Calculated properties

| compound | system | functional | remark | cc component of the optical mass tensor for undoped host bands rigidly filled to the same electron density [m_0] | optical effective mass normal to c of the undoped host at the same electron density in the rigid-band approximation [m_0] |
|---|---|---|---|---|---|
| crystalline InGaZnO₄ (R3m) containing 4.9×10²⁰ cm⁻³ of substitutional W on 4% of the In positions | Ga and Zn on distinct layers, neutral supercell dopants, host r2SCAN lattice constants, 3m site symmetry, SOC neglected | LAK on r2SCAN geometries | the same calculation in HSE06 missed its lab check; dopant states pin the Fermi level, so the carrier count is an estimate | 0.330 | 0.330 |
| InN (P63mc) with C on 6.25% of the In sites (2.0×10²¹ cm⁻³) | periodic array of neutral dopants, at the undoped r2SCAN lattice, site symmetry m, no spin-orbit coupling | TASK on r2SCAN geometries | the same calculation in HSE06 missed its lab check; the host is distorted throughout the cell | 0.498 | 0.539 |